Computed values

## NaTl₆In₇S₁₄ (space group R-3), temperature: 600, bands: hse06, carriers: electrons, doping: 19
strained cells' stresses (r²SCAN) results
longitudinal modulus, as AMSET was given it: 88 GPa

## La2Be2SiO7 (space group P-421m), temperature: 300
PBEsol results
lattice thermal conductivity in its best direction at 300 K by the Boltzmann equation in PBEsol: 8.07 W/(m K)
mean lattice thermal conductivity with one isotope of each element at 300 K by the Boltzmann equation in PBEsol: 7.53 W/(m K)
share of the heat-carrying phonons' scattering that is by four-phonon collisions at 300 K by the Boltzmann equation in PBEsol: 4.1 %
free path beyond which half of the heat is carried at 300 K by the Boltzmann equation in PBEsol: 73.7 nm
lattice thermal conductivity along a at 300 K by the Boltzmann equation in PBEsol: 7.25 W/(m K)
lattice thermal conductivity along b at 300 K by the Boltzmann equation in PBEsol: 7.25 W/(m K)

## Cs2Cu2GeTe4 (space group Ibam)
r2SCAN results
density: 5.34 g/cm³
energy above competing phases: 25 meV/atom
cohesive energy: 3.02 eV/atom

## Ba6AuIn7O16 (space group I-42d)
r2SCAN results
volume: 22 Å³/atom